Simulation summary

TASK on r²SCAN geometries gives SiGe (F-43m) with Be on 1.56% of the Ge sites (3.7×10²⁰ cm⁻³) (ordered alloy, periodic array of neutral dopants, at the undoped r2SCAN lattice, no spin-orbit coupling) (remark: not checked against measurements) a penetration of the Fermi level into the valence band of the impurity-free host with as many holes in a uniform negative background of 0.329 eV. HSE06 on r²SCAN geometries gives BAs (F-43m) with Si on 6.25% of the As sites (2.3×10²¹ cm⁻³) (periodic array of neutral dopants, at the undoped r2SCAN lattice, no spin-orbit coupling) (remark: not checked against measurements) a penetration of the Fermi level into the valence band of the impurity-free host with as many holes in a uniform negative background of 0.612 eV.